Calculated properties

CuGa₂AsTe₂ (space group I4̄m2, tetragonal), Nd atom occupying a Cu lattice site
functional: r²SCAN+rVV10 with HSE06 band edges
remark: further charges may be stable
zero phonon line (hole capture at charge +1): 0.60 eV
relaxation energy (hole capture at charge +1): 0.43 eV
mean phonon energy (hole capture at charge +1): 13 meV
lower bound on the Huang Rhys factor (hole capture at charge +1): 32.2
classical barrier to nonradiative capture (hole capture at charge +1): 0.02 eV

K2LiGaF6 (space group Fm-3m), Li vacancy
functional: r²SCAN with HSE06 band edges
remark: further charges may be stable
zero phonon line (electron capture at charge 0): 6.59 eV
relaxation energy (electron capture at charge 0): 2.61 eV
mean phonon energy (electron capture at charge 0): 51 meV
lower bound on the Huang Rhys factor (electron capture at charge 0): 51.2
classical barrier to nonradiative capture (electron capture at charge 0): 1.51 eV
emission peak if radiative (electron capture at charge 0): 3.98 eV

rutile ZnF2 (space group P42/mnm), O on F's site
functional: r²SCAN with HSE06 band edges
remark: further charges may be stable
zero phonon line (hole capture at charge -1): 3.26 eV
relaxation energy (hole capture at charge -1): 1.34 eV
mean phonon energy (hole capture at charge -1): 40 meV
lower bound on the Huang Rhys factor (hole capture at charge -1): 33.3
classical barrier to nonradiative capture (hole capture at charge -1): 0.68 eV
emission peak if radiative (hole capture at charge -1): 1.91 eV

Mo2SeS3 (space group P3m1), S vacancy, site 1b at 1/3 2/3 0.88
functional: r²SCAN+rVV10 with HSE06 band edges
zero phonon line (hole capture at charge -1): 0.82 eV
relaxation energy (hole capture at charge -1): 0.08 eV
emission peak if radiative (hole capture at charge -1): 0.74 eV
emission width at 300 K (hole capture at charge -1): 0.15 eV